{"formula": "quartz-type GeO2", "case": "Zn on the Ge site", "xc": "HSE06", "classical barrier for nonradiative electron capture in the -1 charge state [eV]": 0.33, "photoluminescence peak energy for radiative recombination of a conduction-band electron with the defect in charge state -1 [eV]": 1.32}